Simulation summary

Compound; Symmetry; Case; Method; Remark; Work function [eV]; experiment
CoPd intermetallic; R-3m; (10-10) facet, 6.2 Å slab; GGA-PBE; -; 4.80; -
MnSi2 (manganese silicide); I4/mcm; (101) facet, 5.4 Å slab; PW91; doubtful; 4.69; -
Ni3In2Bi2 intermetallic; C2/m; (001) facet, 15.4 Å slab; vdW-DF-C09; -; 4.12; -
ordered Hf0.5Zr0.5; -; (11-20) thin film, film thickness ~10 Å; GGA-PBEsol; -; 3.22; -
ZrSnSe4; P2/m; sheet, 2 layers; optB88-vdW; -; 6.11; -
HfTaC2 (hafnium tantalum carbide); P4/mmm; (110) facet, 9.0 Å slab; GGA-PBE; -; 3.44; -
TaSnSe4 (tantalum tin selenide); P2/m; two-dimensional (2D) nanosheet, 1L; r²SCAN+rVV10; -; 5.43; -
IrO2; P42/mnm; (110) surface, 12.6 Å film; GGA-PBE; -; 5.96; -
Ni2B (nickel boride); I4/mcm; (101) facet, 6.5 Å slab; GGA-PBE; -; 4.87; -
Ru; -; (0001) thin film, film thickness ~9 Å; GGA-PBEsol; -; 5.27; -
Ag (001) surface; -; 4.0 Å slab; r²SCAN; -; 4.41; work function = 4.64 eV (fcc, single crystal, (001) face)
HfSnS2Se2; Pm; two-dimensional (2D) nanosheet, 2-layer-thick film; PBE+D3(BJ); doubtful; 5.81; -